Task: estimate the r2SCAN+rVV10 result for 2H-niobium diselenide.
Answer: net spin moment 0.29 Bohr magnetons per atom